DFT results

intermediate of the gas-phase ligand exchange Ir(acac)(CO)2 + SiCl4 → IrCl(CO)2 + SiCl3OC(CH3)(CHC(CH3)(O)), singlet, with both the old and the new bonds; acac: acetylacetonate | ωB97X-D3(BJ) | entropy at 298 K and 1 bar relative to the separated reactants -181.5 J/(mol K) | total Hirshfeld charge on the first reactant's atoms 0.35 e
reactant complex of the gas-phase oxidative addition Ru(cod)(CO)2 + NH3 → RuH(NH2)(cod)(CO)2, singlet; cod: 1,5-cyclooctadiene | ωB97X-D3(BJ) | entropy at 298 K and 1 bar relative to the separated reactants -155.6 J/(mol K) | total Hirshfeld charge on the first reactant's atoms -0.25 e
intermediate of the gas-phase ligand exchange Cu(Me-amd) + Zn(C2H5)2 → Cu(C2H5) + Zn(Me-amd)(C2H5), singlet, with both the old and the new bonds; Me-amd: N,N'-dimethylacetamidinate | ωB97X-D3(BJ) | entropy at 298 K and 1 bar relative to the separated reactants -202.7 J/(mol K) | Cu-Zn distance (additional bond between the two reactants) 2.38 Å | Cu-Zn Mayer bond order (additional bond between the two reactants) 0.28 | total Hirshfeld charge on the first reactant's atoms 0.10 e
reactant complex of the gas-phase reaction Hf(CH3O)3Cp + Si(OH)2(OSiH3)2 → Hf(OSi(OH)(OSiH3)2)(CH3O)3 + CpH, singlet; second reactant: a molecular model of a geminal silanol; surface modeled: silica | ωB97X-D3(BJ) | entropy at 298 K and 1 bar relative to the separated reactants -241.2 J/(mol K) | total Hirshfeld charge on the first reactant's atoms 0.00 e
product complex of the gas-phase silylation Ru(dmpd)2 + SiH4 → Ru(SiH3)(dmpd) + Hdmpd, singlet; Hdmpd: 2,4-dimethyl-1,3-pentadiene, dmpd: 2,4-dimethylpentadienyl | ωB97X-D3(BJ) | entropy at 298 K and 1 bar relative to the separated reactants -150.3 J/(mol K) | C-Si distance (shorter additional bond between the two reactants) 2.84 Å | C-Si Mayer bond order (shorter additional bond between the two reactants) 0.12 | C-Si distance (longer additional bond between the two reactants) 2.90 Å | C-Si Mayer bond order (longer additional bond between the two reactants) 0.13 | total Hirshfeld charge on the first reactant's atoms 0.15 e
the product complex of the gas-phase ligand exchange MoF5 + Si2H6 → MoHF4 + SiH3SiH2F, doublet | ωB97X-D3(BJ) | entropy at 298 K and 1 bar relative to the separated reactants -145.4 J/(mol K) | total Hirshfeld charge on the first reactant's atoms -0.15 e | net spin population on the first reactant's atoms 0.99
reactant complex of the gas-phase reaction Al(CH3CH(CH3)O)(CH3)2 + Si(O)(OSiH3)3 → Al(CH3CH(CH2)O)(CH3)2 + Si(OH)(OSiH3)3, doublet; second reactant: a molecular model of a non-bridging oxygen, which is an Si-O radical; surface modeled: silica | ωB97X-D3(BJ) | entropy at 298 K and 1 bar relative to the separated reactants -230.9 J/(mol K) | Al-O distance (additional bond between the two reactants) 1.72 Å | Al-O Mayer bond order (additional bond between the two reactants) 1.02 | total Hirshfeld charge on the first reactant's atoms 0.35 e | net spin population on the first reactant's atoms 0.98
product complex of the vapor-phase ligand redistribution ZnCl2 + AlH3 → ZnHCl + AlH2Cl, singlet | ωB97X-D3(BJ) | entropy at 298 K and 1 bar relative to the separated reactants -118.1 J/(mol K) | Zn-Al distance (additional bond between the two reactants) 2.73 Å | Zn-Al Mayer bond order (additional bond between the two reactants) 0.24 | Zn-H distance (additional bond between the two reactants) 1.69 Å | Zn-H Mayer bond order (additional bond between the two reactants) 0.54 | Cl-Al distance (additional bond between the two reactants) 2.23 Å
product complex (PC) for the abstraction NbCl5(g) + CH3(g) → NbCl4(g) + CH3Cl(g), doublet | ωB97X-D3(BJ) | entropy at 298 K and 1 bar relative to the separated reactants -115.0 J/(mol K) | total Hirshfeld charge on the first reactant's atoms -0.14 e | net spin population on the first reactant's atoms 1.00
intermediate complex in the ligand exchange RhCl(CO)2 + BH3 → RhH(CO)2 + BH2Cl in the gas phase, singlet, with both the old and the new bonds | ωB97X-D3(BJ) | entropy at 298 K and 1 bar relative to the separated reactants -153.4 J/(mol K) | Rh-B distance (additional bond between the two reactants) 2.43 Å | Rh-B Mayer bond order (additional bond between the two reactants) 0.20 | total Hirshfeld charge on the first reactant's atoms 0.21 e
CH3CH2OH···Si(NH2)4 reactant complex on the gas-phase pathway to NH3 + Si(NH2)3(OCH2CH3), singlet; second reactant: a molecular model of an amino group; surface modeled: silicon nitride | ωB97X-D3(BJ) | entropy at 298 K and 1 bar relative to the separated reactants -144.0 J/(mol K) | total Hirshfeld charge on the first reactant's atoms -0.06 e
product complex of the gas-phase silylation Ru(MeCp)2 + SiH4 → Ru(MeCp)(SiH3) + MeCpH, singlet; MeCpH: 1-methylcyclopentadiene | ωB97X-D3(BJ) | entropy at 298 K and 1 bar relative to the separated reactants -150.3 J/(mol K) | C-Si distance (additional bond between the two reactants) 2.92 Å | C-Si Mayer bond order (additional bond between the two reactants) 0.13 | total Hirshfeld charge on the first reactant's atoms 0.16 e
reactant-complex minimum on the gas-phase potential energy surface for the protolysis TiBr4 + (CH3)2NNH2 → Ti(CH3N(CH3)NH)Br3 + HBr, singlet | ωB97X-D3(BJ) | entropy at 298 K and 1 bar relative to the separated reactants -177.5 J/(mol K) | total Hirshfeld charge on the first reactant's atoms -0.42 e
intermediate of the gas-phase protolysis Pt(MeCp)(CH3)3 + HI → Pt(MeCp)(CH3)2I + CH4, singlet, whose only reacting bonds are the old Pt-C and the new H-C | ωB97X-D3(BJ) | entropy at 298 K and 1 bar relative to the separated reactants -149.7 J/(mol K) | Pt-H distance (additional bond between the two reactants) 1.90 Å | Pt-H Mayer bond order (additional bond between the two reactants) 0.20 | total Hirshfeld charge on the first reactant's atoms 0.63 e
intermediate complex in the ligand exchange MoF6 + BCl3 → MoClF5 + BCl2F in the gas phase, singlet, with both the old and the new bonds | ωB97X-D3(BJ) | entropy at 298 K and 1 bar relative to the separated reactants -155.5 J/(mol K) | total Hirshfeld charge on the first reactant's atoms 0.12 e
reactant complex of the gas-phase reaction HfCp2Cl2 + SiH(OSiH3)3 → HfHCp2Cl + SiCl(OSiH3)3, singlet; second reactant: a molecular model of a hydride; surface modeled: silica | ωB97X-D3(BJ) | entropy at 298 K and 1 bar relative to the separated reactants -176.8 J/(mol K) | total Hirshfeld charge on the first reactant's atoms 0.12 e
product complex of the gas-phase reaction WF6 + Si(OOH)(OSiH3)3 → W(OOSi(OSiH3)3)F5 + HF, singlet; second reactant: a molecular model of a hydroperoxide; surface modeled: silica | ωB97X-D3(BJ) | entropy at 298 K and 1 bar relative to the separated reactants -167.1 J/(mol K) | W-O distance (additional bond between the two reactants) 2.07 Å | W-O Mayer bond order (additional bond between the two reactants) 0.49 | total Hirshfeld charge on the first reactant's atoms -0.18 e
pre-reaction complex of the gas-phase ligand exchange RhF6 + Al(CH3)2Cl → RhClF5 + Al(CH3)2F, quartet | ωB97X-D3(BJ) | entropy at 298 K and 1 bar relative to the separated reactants -144.0 J/(mol K) | F-Al distance (additional bond between the two reactants) 1.89 Å | F-Al Mayer bond order (additional bond between the two reactants) 0.49 | total Hirshfeld charge on the first reactant's atoms -0.17 e | net spin population on the first reactant's atoms 2.01
reactant complex (RC) of the oxidative addition RhCl(CO)2(g) + N2H4(g) → Rh(NH2)2Cl(CO)2(g), singlet | ωB97X-D3(BJ) | entropy at 298 K and 1 bar relative to the separated reactants -166.9 J/(mol K) | total Hirshfeld charge on the first reactant's atoms -0.21 e
intermediate complex in the ligand exchange AlH(CH3)2 + BH3 → AlH2(CH3) + BH2CH3 in the gas phase, singlet, with both the old and the new bonds | ωB97X-D3(BJ) | entropy at 298 K and 1 bar relative to the separated reactants -161.6 J/(mol K) | Al-B distance (additional bond between the two reactants) 2.17 Å | Al-B Mayer bond order (additional bond between the two reactants) 0.35 | total Hirshfeld charge on the first reactant's atoms 0.22 e
reactant complex of the gas-phase reaction Al(CH3CH(CH3)O)(CH3)2 + Si(OCH3)(OSiH3)3 → Al(CH3O)(CH3)2 + Si(OSiH3)3(OCH(CH3)2), singlet; second reactant: a molecular model of a methoxy group; surface modeled: silica | ωB97X-D3(BJ) | entropy at 298 K and 1 bar relative to the separated reactants -261.1 J/(mol K) | total Hirshfeld charge on the first reactant's atoms -0.18 e
intermediate of the gas-phase reaction Al(CH3CH(CH3)O)(CH3)2 + HOSiH2OSiH2OH → Al(OSiH2OSiH2OH)(CH3CH(CH3)O)(CH3) + CH4, singlet, whose only reacting bonds are the old H-O and the new Al-O and the new H-C; path: direct proton transfer from the second OH; second reactant: a molecular model of a pair of neighbouring silanols; surface modeled: silica | ωB97X-D3(BJ) | entropy at 298 K and 1 bar relative to the separated reactants -200.6 J/(mol K) | Al-O distance (additional bond between the two reactants) 1.74 Å | Al-O Mayer bond order (additional bond between the two reactants) 0.97 | total Hirshfeld charge on the first reactant's atoms 0.06 e
reactant adduct in the vapor-phase protolysis step InF3 + N2H4 → In(NH2NH)F2 + HF, singlet | ωB97X-D3(BJ) | entropy at 298 K and 1 bar relative to the separated reactants -143.3 J/(mol K) | total Hirshfeld charge on the first reactant's atoms -0.29 e
reactant adduct in the vapor-phase protolysis step ScCl3 + HCOOH → Sc(HCOO)Cl2 + HCl, singlet | ωB97X-D3(BJ) | entropy at 298 K and 1 bar relative to the separated reactants -158.1 J/(mol K) | total Hirshfeld charge on the first reactant's atoms -0.22 e